First-principles data

We ran r2SCAN molecular dynamics on the recoil ejection of Cl from the surface of rearranged form of bare β-Ga2O3(010), then modified (O replaced by 2 Cl: 0.7 per nm²) (topmost Cl, bonded to 2 Ga atoms of the slab, initial velocity along the outward normal, 1.37 nm² supercell, T = 0 K) (remark: not checked against measurements) and found that its outward kinetic energy of the emitted chlorine atom far from the surface, estimated for a recoil of 5.854 eV is 0.21 eV and its outward kinetic energy of the emitted chlorine atom far from the surface, estimated for a recoil of 6.79 eV is 1.36 eV.